Formula; Space group; Case; Theory; Result
Al2NP; P3m1; (11-20) surface, 3.5 Å film; HSE06; electron affinity χ 2.82 eV
Ga₂NP; P3m1; (112̄0) facet, 7.0 Å film; PBE+D3(BJ); theoretical bandgap 1.16 eV
Li2AgF5; Cmcm; -; PBE; V/N 14.5 Å^3/atom
InGa₃As₂Sb₂; P3m1; (112̄0) facet, 8.6 Å film; r2SCAN; "average nearest-neighbor distance ⟨dNN⟩ 2.518 Å; distance between the top and bottom atomic planes of the slab 7.657 Å; shortest interatomic contact 2.404 Å"